DFT results

crystal & symmetry & method & CBM effective mass [m0] \\
\hline
Rb2TlKH4 & Cmmm, No. 65 & rev-vdW-DF2 & 0.47 \\